[transition-state theory on HSE06-D3(BJ)//r²SCAN+rVV10 with a CCSD(T) cluster correction] α-cristobalite SiO₂(101) with a single-silanol surface concentration of 4.9 × 10¹⁴ cm⁻², reaction O-H* + AsCl3 → O-AsCl2* + HCl (first ligand exchange), 1.63 nm² cell (remark: r2SCAN+rVV10 missed its lab check on barriers): common logarithm of the rate coefficient in s⁻¹ for reaction from the adsorbed state at T = 300 °C = 2.0, common logarithm of the rate coefficient in s⁻¹ for reaction from the adsorbed state at T = 400 °C = 3.4